Computed values

| Formula | System | Functional | Remark | Result |
|---|---|---|---|---|
| bare Si(001)-2×1 surface | reaction SiH3Cl(g) → SiH2Cl* + H* (dissociative adsorption; SiH2Cl goes to the Ge atom and H to the Si atom) at neighbouring atoms of two dimers in one row (bare Si and bare Ge), 2.36 nm² supercell | transition-state theory on HSE06-D3(BJ)//r2SCAN+rVV10 | r2SCAN+rVV10 missed its lab check on barriers; a state with two lone dangling bonds may have a lower, spin-polarized form | log10 of the gas-surface reaction rate in s⁻¹ per free site at a reactant gas pressure of 1 Torr and 400 °C 1.7; log10 of the gas-surface reaction rate in s⁻¹ per free site at a reactant gas pressure of 1 Torr and 600 °C 1.7; log10 of the gas-surface reaction rate in s⁻¹ per free site at a reactant gas pressure of 1 Torr and 800 °C 1.8; log10 of the gas-surface reaction rate in s⁻¹ per free site at a reactant gas pressure of 1 Torr and 1000 °C 1.9; lg(k/s⁻¹), adsorbed state → TS, at 400 °C 7.8; lg(k/s⁻¹), adsorbed state → TS, at 600 °C 8.6 |
| bromine-covered silicon (001) 2×1 surface | reaction H(g) + Br* → HBr(g) (abstraction by a radical) at a surface Si atom, 2.36 nm² supercell | transition-state theory on HSE06-D3(BJ)//r2SCAN+rVV10 | r2SCAN+rVV10 missed its lab check on barriers | log10 of the gas-surface reaction rate in s⁻¹ per free site at a reactant gas pressure of 1 Torr and 400 °C 4.5; log10 of the gas-surface reaction rate in s⁻¹ per free site at a reactant gas pressure of 1 Torr and 600 °C 4.9; log10 of the gas-surface reaction rate in s⁻¹ per free site at a reactant gas pressure of 1 Torr and 800 °C 5.1; log10 of the gas-surface reaction rate in s⁻¹ per free site at a reactant gas pressure of 1 Torr and 1000 °C 5.2 |
| amorphous SiO2 with 4.1 OH per nm² | etch step (*O)SiF3 + HBr(g) → *OH + SiBrF3(g) (HBr breaking the last Si-O back bond; once the site has reacted with 2 HF), at the Si that starts bonded to F at 1.56, F at 1.57, F at 1.57 and O at 1.60 Å, whose 1.60 Å bond breaks, 1.45 nm² cell | transition-state theory on r2SCAN+rVV10 | this method missed its lab check on barriers; a lower path may exist; one patch of a glass that a learned potential made; one site of one small amorphous model; the surface is metastable, as it has a lower form | log₁₀[r(1 Torr, 25 °C)/s⁻¹] for reaction from the gas phase (r per free site) -13.6; log₁₀[r(1 Torr, 250 °C)/s⁻¹] for reaction from the gas phase (r per free site) -7.0; log₁₀[r(1 Torr, 600 °C)/s⁻¹] for reaction from the gas phase (r per free site) -3.3; log₁₀[k(25 °C)/s⁻¹] for reaction from the adsorbed complex -9.7; log₁₀[k(250 °C)/s⁻¹] for reaction from the adsorbed complex -0.5; log₁₀[k(600 °C)/s⁻¹] for reaction from the adsorbed complex 4.3 |